At the r²SCAN+rVV10 level, antipolar orthorhombic (Pbca) HfO₂ doped with 6.25 cat.% Mg, charge-compensated by oxygen vacancies on 3.12% of the O sites (clamped to the polar phase's (111) plane at +2% biaxial strain, in its own lowest orientation, one quasi-random Hf30Mg2O62 cell) shows an average AIM (Bader) charge of Mg of 1.77 e, an average AIM (Bader) charge of Hf of 2.73 e and an average AIM (Bader) charge of O of -1.38 e.

According to BEEF-vdW on rev-vdW-DF2 geometries, an ordered monolayer of the thiol C6H6S (R-SH → RS* + H*, R = phenyl, H* on a surface anion) on clean rutile TiO₂ (110) surface (2.61 molecules per nm², 1 per cell) (remark: this kind of calculation missed its lab check; sensitive to the slab's thickness; such changes were mostly too negative) has a change in work function after coating, taken as the vacuum-level step with band bending neglected of -0.48 eV.

At the HSE level, the complex formed by an In atom occupying a Ga lattice site and a Li atom occupying a Ga lattice site in beta-Ga₂O₃ in #12 (charge -1, spin 1/2, on the Ga site with 4 O at a mean 1.84 Å and the Ga site with 6 O at a mean 2.00 Å, about C1 symmetry, nucleus: In with 6 O at 2.06 to 2.21 Å, part of the defect, 2.17 Å from the atom with the most spin) shows a ¹¹⁵In nuclear quadrupole coupling constant of 166 MHz, an asymmetry parameter η of 0.07, an atomic spin population (Voronoi partitioning) of -0.004 electrons, a s-orbital spin population in the atom's PAW sphere of -0.004 electrons, a p-orbital spin population in the atom's PAW sphere of -0.006 electrons and a d-orbital spin population in the atom's PAW sphere of 0.001 electrons.

At the r²SCAN with HSE06 band edges level, interstitial B in MgZnO2 in Pmc21 (an ordered alloy) (remark: a lower state may be missing) shows a ZPL (h⁺ capture at q = +1) of 2.35 eV, a lattice reorganization energy λ (h⁺ capture, initial q = +1) of 1.37 eV and an emission FWHM at room temperature for hole capture in charge state +1 of 0.74 eV.

According to G0W0@ωB97X-D3(BJ)//ωB97X-D3(BJ), gaseous IrClBr2 (name: dibromochloroiridium) (remark: not checked against measurements) has a binding energy of occupied level 19 counted down from the HOMO, degenerate levels counted once of 13.8 eV, a binding energy of occupied level 20 counted down from the HOMO, degenerate levels counted once of 14.6 eV, a binding energy of occupied level 21 counted down from the HOMO, degenerate levels counted once of 14.9 eV, a binding energy of occupied level 22 counted down from the HOMO, degenerate levels counted once of 15.3 eV, a binding energy of occupied level 23 counted down from the HOMO, degenerate levels counted once of 24.5 eV and a binding energy of occupied level 24 counted down from the HOMO, degenerate levels counted once of 25.5 eV.

At the r²SCAN+rVV10 level, the reaction O-H* + Sn(NMe2)4 → O-Sn(NMe2)3* + HNMe2 (first ligand exchange) on Si(100)-(2×1), with one OH and one H on each dimer, and every OH on the same side of the row (1.18 nm² cell) shows a d(H–N) at the TS (bond formed) of 1.38 Å, a d(Sn–O) at the TS (bond formed) of 2.69 Å, a R(O-H) in the transition-state geometry, bond broken of 1.12 Å, a R(Sn-N) in the transition-state geometry, bond broken of 2.12 Å and a lower bound on the imaginary vibrational wavenumber of the transition state of 250 cm⁻¹.

At the LAK on r²SCAN geometries level, an In atom (bonded to 5 O; 2.91 Å from the defect) at interstitial H (charge -1; as H on metal; nearest metals In at 1.9 Å, In at 2.0 Å, In at 2.9 Å, In at 3.1 Å and In at 3.3 Å) in amorphous In-Zn mixed oxide with a molar In-to-Zn ratio of 5:1 (remark: such values missed their lab check, which had only other elements; a learned potential made the glass; usually not the lowest form at this charge; includes a lasting rearrangement of the glass; the sign means little, as η is near 1) shows a nuclear quadrupole interaction constant C_Q(¹¹⁵In) of -175 MHz.

According to r²SCAN+rVV10 on r²SCAN geometries, the Ni interstitial defect in hydrogenated a-C with 36 at.% H (Fermi level at mid-gap) (remark: not checked against measurements; the glass is a bond-switching model) has a stable charge state q of 0.00 e.

At the HSE level, a Nb atom occupying a Si lattice site in 4H-SiC in #186 (4H polytype, charge -1, spin 1, on the quasi-cubic site of Si, about C3v symmetry, nucleus: C with 4 Si at 1.88 Å, 4.24 Å from the atom with the most spin, mean of 6 alike) shows a ¹³C hyperfine A-tensor eigenvalue closest to zero of 4.02 MHz, a ¹³C hyperfine tensor eigenvalue with the second-largest absolute value of 4.23 MHz, an A(¹³C) principal value (largest in magnitude) of 5.40 MHz and a core-polarization correction to the ¹³C Fermi-contact hyperfine coupling of -0.21 MHz.

At the rev-vdW-DF2 level, a ZrSSe (Se-Zr-S from the bottom) on SnSe₂ bilayer with both layers on AbC sites (sites lettered from the bottom, anions in capitals, strained to a common lattice) (remark: not checked against measurements) shows an electrostatic potential of the top vacuum region relative to the bottom one of 74.6 mV, an interlayer shear mode (SM) frequency for rigid layers of 17.6 cm⁻¹ and a layer-breathing mode (LBM) frequency for rigid layers of 32.1 cm⁻¹.

At the r²SCAN ΔSCF on HSE06 geometries level, an O atom (bonded to 2 Si at 1.60 Å with an angle of 157°; 3.0 Å into the amorphous SiO2 from the SiO2/HfO2 interface nearest the channel's upper face) in a stack of HfO₂/SiO₂ on strained Si₀.₅Ge₀.₅(001) with the in-plane lattice constant of Si (remark: atoms' shifts narrowly missed their lab check; one small model of the interface; the alloy is an ordered stand-in) shows an O 1s core-electron binding-energy shift ΔEb against the interior average of the amorphous SiO₂ on the top face of the channel of -0.07 eV.

According to B2GP-PLYP-D3(BJ)//ωB97X-D3(BJ), the gas-phase dissociative electron attachment e⁻ + YCl2(NEt2) → YCl2⁻ + NEt2 (remark: not checked against measurements) has a thermochemical threshold at 0 K of 2.33 eV.

At the r²SCAN+rVV10 level, MoCl5 adsorbed on Ge(100)-(2×1), with one OH and one H on each dimer, and every OH on the same side of the row (coverage 0.78 per nm², intact) (remark: not checked against measurements; a bond of the surface opens) shows an Ead (negative values indicate attraction to the surface) of -1.97 eV.

According to r²SCAN ΔSCF on HSE06 geometries, a Ga atom (bonded to 3 N at 1.94 Å; 2.0 Å from the defect's centre; 3.5 Å into the Al0.25Ga0.75N from the interface at the N face (000-1) of GaN) at an N vacancy (charge +1; 4.1 Å into the Al0.25Ga0.75N from the interface at the N face (000-1) of GaN) in a stack of pseudomorphic Al0.25Ga0.75N on GaN(0001) (remark: atoms' shifts narrowly missed their lab check; one small model of the interface; the alloy is an ordered stand-in; includes this model's interface dipole) has a Ga 2p BE shift (reference: mean line position inside defect-free GaN) of 0.57 eV.

According to r²SCAN, the complex formed by a C atom occupying an O lattice site and a Ga atom occupying a Zr lattice site in monoclinic ZrO₂ (charge +1, at a 3-fold site of O, C1 symmetry, local vibrational mode: the highest of 2) (remark: the structure may be metastable in r2SCAN) has a fraction of the mode's kinetic energy localized on the defect's C atom of 0.68, a KE(O)/KE(mode) for O at 1.43 Å from defect C (higher ratio of 2 such atoms) of 0.16 and a fraction of the mode's kinetic energy on an O atom 1.43 Å from the defect's C (smaller fraction of 2 such atoms) of 0.13.

At the PBE0-D3(BJ) on r²SCAN+rVV10 geometries level, one H2 molecule in CaMgSi₂O₆ (amorphous) (at one cell's bottleneck, in a ring of 2 Mg, 3 Si and 5 O atoms, centred 2.01 Å from the nearest atom of the undisturbed glass, closest contact H to O 2.16 Å) (remark: not checked against measurements; a learned potential made the glass; one of the path's saddles is unconfirmed, so the barrier may be too low) shows an ETS − E_gas for permeation (TS: highest point of the easiest path through the glass, gas: free-gas reference state) of 0.72 eV and a migration energy Em (deepest site to the peak of the lowest-barrier path across the glass) of 0.83 eV.